ωB97M-V with measured sublimation enthalpies gives the reaction Ru(Me-amd)2(CO)2(g) + 17/2 O2(g) → Ru(s) + 6 CO2(g) + 4 HCN(g) + 7 H2O(g) (Me-amd: N,N'-dimethylacetamidinate) (remark: this method missed its lab check) a heat of reaction at 298 K (ΔH) of -32.99 eV.

ωB97M(2) with measured sublimation enthalpies predicts that the reaction Co(CH2CHCH2)(CO)3(g) + 1/2 CH3OH(g) → Co(s) + 3/2 CH2CCH2(g) + 3/2 CO2(g) + 1/2 HCHO(g) (remark: the same calculation in ωB97M-V missed its lab check) has a heat of reaction at 298 K (ΔH) of 3.93 eV.

ωB97M-V with measured sublimation enthalpies gives the net reaction Pt(PF3)4(gas) + 4 H2O2(gas) → Pt(solid) + 4 POF3(gas) + 4 H2O(gas) (remark: this method missed its lab check) a heat of reaction at 298 K (ΔH) of -14.55 eV.